First-principles data

At the MS2 level, Ag2MgSiS4 (I-42m, tetragonal) shows a computed energy gap of 1.88 eV.

At the HSE06 hybrid DFT level, HgPbF6 (mercury lead fluoride) (R-3, rhombohedral) (on the lattice of HgSnF6) shows a computed energy gap of 3.11 eV.

According to HSE06 hybrid DFT, the Ta-Au compound TaAu5 (C2/m, monoclinic) has a computed energy gap of 0.00 eV.

According to AM05, ZrSe2 (zirconium selenide) (P21/m, monoclinic) has a computed energy gap of 0.33 eV. Experiment gives ZrSe2 (1T, P-3m1) a band gap of 1.1 eV.